DFT results

[GGA-PBEsol] diamond cubic silicon in Fd-3m, (001)-oriented surface, 16.3-Å-thick slab passivated with hydrogen: z_max − z_min of the non-H nuclei in the slab = 14.89 Å, minimum interatomic distance excluding H atoms = 2.341 Å
[GGA-PBE] 4H-germanium, (0001)-oriented surface, 13.4-Å-thick slab passivated with hydrogen: z_max − z_min of the non-H nuclei in the slab = 10.70 Å, minimum interatomic distance excluding H atoms = 2.476 Å
[GGA-PBE] ordered Si0.5Ge0.5 in Pmna, (100)-oriented surface, 6.0-Å-thick slab passivated with hydrogen: z_max − z_min of the non-H nuclei in the slab = 3.966 Å, minimum interatomic distance excluding H atoms = 2.360 Å